Within DFT-r2SCAN, hexagonal hafnium rhodium telluride (Hf6RhTe2) (P-62m, No. 189) is found to have a ρ × λ (worst axis) of 80.1 ×10⁻¹⁶ Ω m².

Within DFT-r2SCAN, FeNiIr2 (I4/mmm) is found to have a ρ × λ (worst axis) of 16.0 ×10⁻¹⁶ Ω m².

tetragonal Ca2CuZn3Ga4 intermetallic (P-4m2, No. 115) was studied in DFT-r2SCAN, where its ρ × λ (worst axis) equals 14.4 ×10⁻¹⁶ Ω m².

orthorhombic Y6RhPt5 intermetallic (Immm, No. 71) was studied in DFT-r2SCAN, where its ρ × λ (worst axis) equals 12.6 ×10⁻¹⁶ Ω m².

Within DFT-r2SCAN, rhombohedral ScMg3In intermetallic (R3m, No. 160) is found to have a ρ × λ (worst axis) of 16.5 ×10⁻¹⁶ Ω m².

Within DFT-r2SCAN, triclinic Y3RhPd intermetallic (P-1, No. 2) is found to have a ρ × λ (worst axis) of 30.2 ×10⁻¹⁶ Ω m².

monoclinic AgGeIrO6 (C2/c, No. 15) was studied in DFT-r2SCAN, where its ρ × λ (worst axis) equals 327 ×10⁻¹⁶ Ω m².

Within DFT-r2SCAN, monoclinic ordered ScPtGa0.5Al1.5 (Cm, No. 8) is found to have a ρ × λ (worst axis) of 31.2 ×10⁻¹⁶ Ω m².

Within DFT-r2SCAN, Cu3NbO4 (I-42m) is found to have a ρ × λ (worst axis) of 880 ×10⁻¹⁶ Ω m².

Within DFT-r2SCAN, tetragonal Ca2Ni3CuGa4 intermetallic (P-4m2, No. 115) is found to have a ρ × λ (worst axis) of 19.7 ×10⁻¹⁶ Ω m².

tetragonal La5AgIn4 intermetallic (P4/mmm, No. 123) was studied in DFT-r2SCAN, where its ρ × λ (worst axis) equals 32.3 ×10⁻¹⁶ Ω m² and its degree of spin polarization of the current equals -6 %.

Within DFT-r2SCAN, tetragonal Co4PdPt4 intermetallic (I4/mmm, No. 139) is found to have a ρ × λ (worst axis) of 10.4 ×10⁻¹⁶ Ω m² and a degree of spin polarization of the current of 55 %.

rhombohedral Ti7Al6 intermetallic (R-3m, No. 166) was studied in DFT-r2SCAN, where its ρ × λ (worst axis) equals 45.9 ×10⁻¹⁶ Ω m² and its degree of spin polarization of the current equals -8 %.

TlEuS2 (R-3m) was studied in r²SCAN+rVV10, where its ρ × λ (worst axis) equals 196 ×10⁻¹⁶ Ω m².

Within DFT-r2SCAN, orthorhombic SrZn2GaAl intermetallic (Imm2, No. 44) is found to have a ρ × λ (worst axis) of 14.2 ×10⁻¹⁶ Ω m².

Sc3MgPd2 (P4/mmm) was studied in DFT-r2SCAN, where its ρ × λ (worst axis) equals 19.5 ×10⁻¹⁶ Ω m².